{"formula": "SiO2 (amorphous, F coverage 4.1 nm⁻²)", "case": "etch step (*O)SiF3 + NF3(g) → *ONF2 + SiF4(g) (NF3 breaking the last Si-O back bond; once the site has reacted with 2 HF), at the silicon atom originally bound to fluorine at 1.56, 1.57 and 1.57 Å and to oxygen at 1.60 Å, with the 1.60 Å bond being cleaved, 1.45 nm² slab model", "xc": "RPBE//r²SCAN+rVV10", "remark": "not checked against measurements; one patch of a glass that a learned potential made; one site of one small amorphous model; the surface is metastable, as it has a lower form", "pre-reaction adsorption energy (negative = favorable) [eV]": 0.17, "reaction energy ΔEr (free reactants → free products) [eV]": -0.61}
{"formula": "β-Si3N4(0001) with 6.0 NH2 and 6.0 NH per nm²", "case": "etch step (*N)2(*NH)Si(OCH3) + HCl(g) → (*N)2(*NH)SiCl + CH3OH(g) (HCl replacing OCH3), 1.50 nm² cell", "xc": "rev-vdW-DF2//r²SCAN+rVV10", "remark": "not checked against measurements; a proton is already shared or passed in the adsorbed state", "pre-reaction adsorption energy (negative = favorable) [eV]": -1.01}
{"formula": "NH2/H-terminated Si(100)-(2×1) (one of each per dimer, all NH2 on the same side of the dimer row)", "case": "reaction N-H* + SiH3(NiPr2) → N-SiH3* + HNiPr2 (first ligand exchange), 1.18 nm² surface cell", "xc": "rev-vdW-DF2//r²SCAN+rVV10", "remark": "not checked against measurements", "adsorption energy prior to reaction (negative values indicate binding) [eV]": -0.43, "reaction energy after byproduct desorption, relative to the separated reactants [eV]": -0.28, "reaction energy from separated reactants to separated products at the most favorable site found [eV]": -0.36, "ΔE (separated reactants → adsorbed products, before desorption) [eV]": -0.86, "energy change on desorption of the product molecule (adsorbed → gas) [eV]": 0.58}
{"formula": "Ge(111) with a single hydrogen atom chemisorbed on each first-layer germanium atom", "case": "etch step (*Ge)SiH2(OH) + HF(g) → *GeH + SiH2F(OH)(g) (HF breaking the last Si-Ge back bond), 1.25 nm² supercell", "xc": "HSE06-D3(BJ)//r²SCAN+rVV10", "remark": "not checked against measurements", "pre-reaction adsorption energy (negative = favorable) [eV]": -0.40, "reaction energy ΔEr (free reactants → free products) [eV]": -0.88, "energy of the adsorbed products relative to the separated reactants [eV]": -1.13, "energy required to desorb the volatile reaction product [eV]": 0.25}
{"formula": "a-Al2O3 surface, no adsorbates", "case": "ligand transfer O* + NbCl5 → O-NbCl4* + Cl*, which hands Cl to a top Al atom (originally bonded to 3 O), surface unit cell of 1.11 nm²", "xc": "HSE06-D3(BJ)//r²SCAN+rVV10", "remark": "not checked against measurements; a ligand has nearly transferred in the adsorbed state; one patch of a glass that a learned potential made", "pre-reaction adsorption energy, negative for a bound state [eV]": -3.01}